an O vacancy near the interface of Al2SiO5 on GaN(0001), 1.1 Å into the amorphous Al2SiO5 from interface 2, the N face, (000-1), of GaN against Al2SiO5, at a site bonded to 2 Al + 1 Si / DFT-HSE06 (remark: one site in one model; a metastable level; a lower structure may be missing; this method missed its lab check; includes rebonding) / ε_vert(+1→+2) − E_VBM(GaN) 1.34 eV / reorganization energy in the final charge state, q = +1 → +2 1.73 eV / mass-weighted displacement ΔQ between charge states +2 and +1 6.2 amu^½ Å
gallium vacancy near the interface of SiO₂ with the (11̄00) surface of GaN, d = 6.2 Å from interface 2 into GaN, NN: 4 N / DFT-HSE06 (remark: one site in one model; this method missed its lab check) / ε_vert(0→-1) − E_VBM(GaN) 2.01 eV / reorganization energy in the final charge state, q = 0 → -1 0.60 eV / ε_vert(-1→0) − E_VBM(GaN) 0.93 eV / reorganization energy in the final charge state, q = -1 → 0 0.48 eV / mass-weighted displacement ΔQ between charge states 0 and -1 2.0 amu^½ Å